First-principles data

With RPBE, we obtain for Ta located at the Σ5 (001) twist grain boundary of bcc Mo (1 solute atom per 0.99 nm²) (remark: the same calculation in r2SCAN missed its lab check) a solute binding energy at the most stable site relative to a substitutional site in bulk Mo, negative if bound of -0.05 eV.
With r2SCAN+rVV10, we obtain for the reaction Si-O + H2 → Si-H + H-O of one molecule with one Si-O bond in B/P co-doped amorphous silica (3 B and 2 P per 14 Si, Si28B6P4O75 supercell) (one site chosen for a low-lying TS, d(Si–O) = 1.6 Å, ∠Si–O–Si = 149°, 4 O on the attacked Si, 2 Si on the leaving O) (remark: this method missed its lab check on reaction energies; the glass is a bond-switching model) a reaction energy relative to the gas-phase molecule and the pristine glass (negative = exothermic) of 0.93 eV.
With r2SCAN-D4/SMD//B3LYP-D4, we obtain for acid hydrolysis of the Si–N bond in the silicon nitride cluster model Si(NH2)F2-NH2 by H3O⁺ in aqueous solution (plus 3 explicit H2O, etchant conc. 1 M, proceeding associatively) (remark: this method missed its lab check; no saddle was found, so a constrained structure stands in for it; in ωB97M-V/SMD it lies below a neighboring minimum, so is no barrier from that side) an activation free energy from the separated reactants to the first transition state (Si–O bond formation) at 25 °C of 25.4 kJ/mol.
Calculations on a substrate-free film with 8 layers of cations cut parallel to (-201) from a theta-phase Al2O3 crystal (C2/m) (Miller indices referred to a 11.8 × 2.9 × 5.6 Å cell, clean surface) with PBEsol on r2SCAN+rVV10 geometries (remark: not checked against measurements) yield a γ_surf (mean of both faces) of 1.30 J/m2, an energy relative to the bulk α (corundum, R-3c) phase of 302.7 meV per cation, an energy of the crystal that it was cut from relative to the bulk α (corundum, R-3c) phase of 94.7 meV per cation and a size of the vacuum-level shift from one face to the other of 0.00 eV.
Calculations on gaseous BH3(OMe2) (name: (dimethyl ether)trihydridoboron) with r2SCAN-D4//ωB97X-D3(BJ) (remark: not checked against measurements; the ion is at best metastable; a dipole-bound anion wouldn't show in this basis) yield an electron affinity (adiabatic, anion in loosely held pieces) of -0.29 eV.
Calculations on wurtzite Al0.83Sc0.17N with In on 2.08% of the cation sites (stress-free, one quasi-random Al39Sc8InN48 cell) with HSE06 (remark: not checked against measurements) yield an a-axis length of 3.187 angstrom and a lattice constant c of 5.022 angstrom.
With transition-state theory on optB88-vdW//r2SCAN+rVV10, we obtain for (tert-butyl)phosphine adsorbed on H-capped silicon (100)-(2×1) surface, one H on each atom of the dimers (surface cell area 1.18 nm²) (remark: not checked against measurements) a base-10 logarithm of the rate constant for desorption of the intact molecule in s⁻¹ at 150 °C of 12.2 and a base-10 logarithm of the rate constant for desorption of the intact molecule in s⁻¹ at 250 °C of 13.0.
With r2SCAN+rVV10, we obtain for Hf0.5Zr0.5O2 (Pca2₁) doped with Ce at 6.25% of the cation sublattice ((111) film, in-plane biaxial strain +3%, a single quasi-random Hf15Zr15Ce2O64 configuration) an average Born effective charge of Ce of 5.44 e, an average Born effective charge of Hf of 5.28 e, an average Born effective charge of Zr of 5.35 e and an average Born effective charge of O of -2.66 e.
Calculations on Ga on Zn's site next to Zn on Ga's site in InGaZnO4 (P2/m) (Ga and Zn ordered in rows, charge +1, spin 1/2, about C1 symmetry, nucleus: Ga with 5 O at 1.88 to 2.01 Å, 1.95 Å from the atom with the most spin) with HSE06 (remark: the isotropic part lacks core polarization) yield a ⁶⁹Ga isotropic hyperfine coupling of -69.2 MHz and a Ga-69 dipolar hyperfine constant A_dip (A∥ = A_iso + 2A_dip) of -1.16 MHz.
Calculations on Hf3Si2 (P4/mbm) with rev-vdW-DF2 yield a highest phonon wavenumber, LO-TO splitting not included of 406 cm⁻¹, a zero-point vibrational energy of 0.037 eV atom⁻¹ and a vibrational contribution to the molar entropy at 298 K, per mole of formula units of 153.7 J/(mol K).
With PBE0-D3(BJ)//ωB97X-D3(BJ), we obtain for the gas-phase dissociation PH2(vinyl) → PH2 + C2H3 (remark: not checked against measurements) a bond strength (BDE, 0 K) of 3.36 eV.
Calculations on the gas-phase dissociative ionization e⁻ + IrCp(CO)(N2) → IrCp(CO)⁺ + N2 + 2 e⁻ with PBE0-D3(BJ)//ωB97X-D3(BJ) (remark: not checked against measurements) yield a thermochemical threshold at 0 K of 8.44 eV.
With RPBE//rev-vdW-DF2, we obtain for cleavage of hydrogen from surface-bound C2H5, with CH3CH and H both staying adsorbed, on CoSi2(111) terminated by silicon (remark: not checked against measurements) a ΔE_rxn (species adsorbed separately) of 0.40 eV.
Calculations on the Cl_C defect in diamond (C) (defect charge -1, spin moment 2 μ_B, concentration 1·10²⁰ cm⁻³, neglecting scattering by free electrons and holes) with PBEsol (partly with r2SCAN force constants) + T-matrix and Boltzmann transport (remark: the same calculation in r2SCAN missed its lab check on dopants that give free carriers; leaves out scattering by the defect's spin or reorientation; from a small supercell, whose images affect the defect strongly; the force constants are rough) yield a k_L (T = 200 K) of 1060 W/(m·K), a k_L (T = 400 K) of 433 W/(m·K) and a k_L (T = 600 K) of 364 W/(m·K).
With ωB97M(2)//PBE0-D3(BJ), we obtain for the gas-phase reaction Zr(NMe2)(OMe)3 → Zr(NMe2)(OMe)2 + OMe (remark: not checked against measurements) a BDE_298 of 466.6 kJ/mol.
Calculations on wurtzite AlN with Mg on 8.33% of the cation sites and Ti on 8.33% of the cation sites (stress-free, one quasi-random Al40Mg4Ti4N48 cell, single domain) with r2SCAN (remark: not checked against measurements) yield an elastic constant C11 of 367 GPa, an elastic constant C12 of 139 GPa, an elastic constant C13 of 113 GPa, an elastic constant C33 of 312 GPa and an elastic constant C44 of 113 GPa.